Simulation summary

| Crystal | Case | Functional | Remark | Bader charge of Si with the core hole (hole charge included) [e] |
|---|---|---|---|---|
| Si(100)-(2×1), with one F on each dimer atom | surface Si atom (bonded to 3 Si, and to N of the adsorbate; 1.4 Å below the adsorbate-free surface's top heavy atom) beside reacted ZrCp(NMe2)3 (split into C9H17FN2Zr (with F from the slab, on F) and C2H6N (on Si)), coverage 0.85 per nm² | r²SCAN on r²SCAN+rVV10 geometries | other products may be lower; less sure, as electrons probably drifted into a level that the hole pulls down | -0.20 |